When a Cd substitutional on Si in 4H-SiC (4H polytype, hexagonal silicon site, q = +1, 3 unpaired spins, without phonon-carrier scattering, orientation-averaged) is calculated with PBEsol (partly with r2SCAN force constants) + T-matrix and Boltzmann transport (remark: the same calculation in r2SCAN missed its lab check on dopants that give free carriers; the defect's scattering is probably a little low; leaves out scattering by the defect's spin or reorientation; rough, as it's largely extrapolated to long waves; from a small supercell, whose images affect the defect strongly; sensitive to a small gap between the defect's levels), the lattice thermal conductivity at 300 K (1e21 defects/cm³) is 46.6 W/(m K). When a Cr substitutional on Zn in wurtzite ZnO (P6₃mc) (charge state +1, 3 unpaired electrons, free-carrier scattering neglected, defect concentration 1 × 10²⁰ cm⁻³, directionally averaged) is calculated with PBEsol (partly with r2SCAN force constants) + T-matrix and Boltzmann transport (remark: the same calculation in r2SCAN missed its lab check on dopants that give free carriers; leaves out scattering by the defect's spin or reorientation; the force constants are rough; sensitive to a small gap between the defect's levels), the lattice thermal conductivity at 300 K (with only the defect's mass change) is 45.8 W/(m K). When a S substitutional on O in alpha-Ga₂O₃ (defect charge q = 0, n_def = 1 × 10^20 cm^-3, orientation-averaged) is calculated with PBEsol (partly with r2SCAN force constants) + T-matrix and Boltzmann transport (remark: the same calculation in r2SCAN missed its lab check), the lattice thermal conductivity at 300 K (with only the defect's mass change) is 15.2 W/(m K) and the lattice thermal conductivity at 300 K (with only the defect's force-constant change) is 13.8 W/(m K). When Ba on C's site in C (Fd-3m) (charge -2, no free-carrier scattering, 1e20 defects/cm³) is calculated with HSE06 (partly with r2SCAN force constants) + T-matrix and Boltzmann transport (remark: the same calculation in r2SCAN missed its lab check on dopants that give free carriers; from a small supercell, whose images affect the defect strongly), the lattice thermal conductivity at 300 K (with only the defect's mass change) is 549 W/(m K) and the lattice thermal conductivity at 300 K (with only the defect's force-constant change) is 654 W/(m K). When As on N's site in β-Si3N4 (P63/m) (6h N site, charge -2, As relaxed off the site, no free-carrier scattering, 1e20 defects/cm³, averaged over directions) is calculated with PBEsol (partly with r2SCAN force constants) + T-matrix and Boltzmann transport (remark: the same calculation in r2SCAN missed its lab check on dopants that give free carriers; may not be converged in the phonon mesh; this method makes the pure crystal's conductivity far too high), the lattice thermal conductivity at 300 K (with only the defect's mass change) is 84.0 W/(m K). We ran PBEsol (partly with r2SCAN force constants) + T-matrix and Boltzmann transport on a Si substitutional on Zr in baddeleyite (ZrO₂) (neutral charge state, relaxed off-site Si, defect density 1e20 cm^-3, orientation-averaged) (remark: the same calculation in r2SCAN missed its lab check; the host's anharmonic force constants fit less well than usual) and found that its lattice thermal conductivity at 300 K (free paths limited by boundaries to 20 nm) is 4.29 W/(m K), its lattice thermal conductivity at 300 K (free paths limited by boundaries to 100 nm) is 5.94 W/(m K) and its lattice thermal conductivity at 300 K (free paths limited by boundaries to 1000 nm) is 7.68 W/(m K). When a Hf substitutional on Al in α-Al₂O₃ ([defect] = 1×10²⁰ cm⁻³, q = -1, ignoring scattering from mobile carriers) is calculated with HSE06 (partly with r2SCAN force constants) + T-matrix and Boltzmann transport (remark: the same calculation in r2SCAN missed its lab check on dopants that give free carriers; the defect's scattering is probably a little low; may not be converged in the phonon mesh), the lattice thermal conductivity at 300 K (perpendicular to c) is 22.3 W/(m K) and the lattice thermal conductivity at 300 K (along c) is 23.0 W/(m K). We ran HSE06 (partly with r2SCAN force constants) + T-matrix and Boltzmann transport on Fe in an interstitial position in wurtzite AlN (q = +3, S = 1/2, no electron-phonon scattering, orientational average) (remark: the same calculation in r2SCAN missed its lab check on dopants that give free carriers; the defect's scattering is probably a little low; leaves out scattering by the defect's spin or reorientation) and found that its lattice thermal conductivity at 300 K (1e17 defects/cm³) is 339 W/(m K), its lattice thermal conductivity at 300 K (1e18 defects/cm³) is 333 W/(m K), its lattice thermal conductivity at 300 K (1e19 defects/cm³) is 287 W/(m K), its lattice thermal conductivity at 300 K (1e20 defects/cm³) is 152 W/(m K) and its lattice thermal conductivity at 300 K (1e21 defects/cm³) is 51.2 W/(m K).